## a stack of orthorhombic Hf0.5Zr0.5O2(100) on amorphous SiO2, interface 2
HISS results
remark: one small model of the interface; the same calculation in HSE06 missed its lab check
valence band offset (VBM of orthorhombic Hf0.5Zr0.5O2 less that of amorphous SiO2): 0.48 eV
conduction band offset (CBM of amorphous SiO2 less that of orthorhombic Hf0.5Zr0.5O2): 1.62 eV

## Si0.5Ge0.5(100)-(2×1), with one Cl on each dimer atom, etch step Cl2(g) → Cl (held as an anion, near the surface but with no covalent bond to it) + Cl (on the site's own Si and its neighbour Ge), with the surface's Si-Ge parted (the first reaction of Cl2 near the Si-Ge back bond of (*Ge)(*GeCl)(*Si)SiCl), 1.22 nm² cell
rev-vdW-DF2//r2SCAN+rVV10 results
remark: r2SCAN+rVV10 missed its lab check on barriers; another bond may react more easily; one random arrangement of the alloy
intrinsic barrier from the adsorbed state: 0.45 eV
ETS − E_separated reactants: 0.25 eV
backward reaction barrier: 0.52 eV
overall barrier (largest rise from any state to a later one): 0.45 eV